Calculated properties

Q: What does r2SCAN + SOC give for Na3BaSr2BiAs2 (Amm2)?
A: The valence spin splitting is 0.00 meV, the valence spin splitting coefficient α is 0.06 eV Å and the conduction spin splitting is 0.00 meV.

Q: What does r2SCAN + SOC give for SbPO4 (P21/m)?
A: The valence spin splitting is 0.00 meV, the valence spin splitting coefficient α is 0.00 eV Å, the conduction spin splitting is 0.00 meV and the conduction spin splitting coefficient α is 0.00 eV Å.

Q: What does r2SCAN + SOC give for KRh(SeO4)2 (R-3)?
A: The valence spin splitting is 0.00 meV, the valence spin splitting coefficient α is 0.00 eV Å, the conduction spin splitting is 0.00 meV and the conduction spin splitting coefficient α is 0.00 eV Å.

Task: estimate the r2SCAN + SOC result for WMo3Te6Se2 (P-6m2).
Answer: valence spin splitting 14 meV and conduction spin splitting 18 meV

Q: What does r2SCAN + SOC give for Rb2SiTeSeS (C2/m)?
A: The valence spin splitting is 0.00 meV, the valence spin splitting coefficient α is 0.00 eV Å, the conduction spin splitting is 0.00 meV and the conduction spin splitting coefficient α is 0.00 eV Å.

Task: estimate the r2SCAN + SOC result for Ra2CuO2Cl (R-3m).
Answer: valence spin splitting 0.00 meV, valence spin splitting coefficient α 0.00 eV Å, conduction spin splitting 0.00 meV and conduction spin splitting coefficient α 0.00 eV Å

Task: estimate the r2SCAN + SOC result for TeAt3 (C2/m).
Answer: valence spin splitting 0.00 meV, valence spin splitting coefficient α 0.00 eV Å, conduction spin splitting 0.00 meV and conduction spin splitting coefficient α 0.00 eV Å

Q: What does r2SCAN + SOC give for Rb3Se2S (P-62m)?
A: The valence spin splitting is 0.00 meV and the conduction spin splitting is 0.00 meV.

Q: What does r2SCAN + SOC give for cubic Na3AlH6?
A: The valence spin splitting is 0.00 meV, the valence spin splitting coefficient α is 0.00 eV Å, the conduction spin splitting is 0.00 meV and the conduction spin splitting coefficient α is 0.00 eV Å.

Task: estimate the r2SCAN + SOC result for TlMgGaF6 (Imma).
Answer: valence spin splitting 0.00 meV, valence spin splitting coefficient α 0.00 eV Å, conduction spin splitting 0.00 meV and conduction spin splitting coefficient α 0.00 eV Å

Q: What does r2SCAN + SOC give for LaAu5S4 (P-1)?
A: The valence spin splitting is 0.00 meV, the valence spin splitting coefficient α is 0.00 eV Å, the conduction spin splitting is 0.00 meV and the conduction spin splitting coefficient α is 0.00 eV Å.

Q: What does r2SCAN + SOC give for K5Na3Br8 (R-3m)?
A: The valence spin splitting is 0.00 meV, the valence spin splitting coefficient α is 0.00 eV Å, the conduction spin splitting is 0.00 meV and the conduction spin splitting coefficient α is 0.00 eV Å.

Q: What does r2SCAN + SOC give for C14H18Cl2N2Pd (P-1)?
A: The valence spin splitting is 0.00 meV, the valence spin splitting coefficient α is 0.00 eV Å, the conduction spin splitting is 0.00 meV and the conduction spin splitting coefficient α is 0.00 eV Å.

Q: What does r2SCAN + SOC give for BaMgHF3 (Cmcm)?
A: The valence spin splitting is 0.00 meV, the valence spin splitting coefficient α is 0.00 eV Å, the conduction spin splitting is 0.00 meV and the conduction spin splitting coefficient α is 0.00 eV Å.

Task: estimate the r2SCAN + SOC result for KAgCeBr6 (P-31c).
Answer: valence spin splitting 0.00 meV, valence spin splitting coefficient α 0.00 eV Å, conduction spin splitting 0.00 meV and conduction spin splitting coefficient α 0.00 eV Å

Q: What does r2SCAN + SOC give for KNb3O8 (Pmmn)?
A: The valence spin splitting is 0.00 meV, the valence spin splitting coefficient α is 0.00 eV Å, the conduction spin splitting is 0.00 meV and the conduction spin splitting coefficient α is 0.00 eV Å.